PBEsol run on Si(110) covered with hydrogen except at the reacting site, band of the bend of SiH bonded to three Si (4 modes per cell) at the reacting site before the step Si2H6(g) → SiH3* + SiH3* (at two bonded surface atoms (bare Ge and bare Ge)), lateral cell size 1.3 nm² (remark: not checked against measurements; rough, from few k-points) finished: IIR per cell (in-plane, x + y) = 1100 km/mol
rev-vdW-DF2 run on amorphous SiO2 with 4.1 OH per nm², band of the twist of CH2 bonded to C and N (mixed with the rock of CH3 bonded to C; 3 modes per cell) at the reacting site after the step O-H* + Hf(NEtMe)4 → O-Hf(NEtMe)3* + HNEtMe, 1.5 nm² cell (remark: not checked against measurements; one small patch, and a learned potential made the glass; the product may have lower forms) finished: out-of-plane IR intensity per cell = 12 km/mol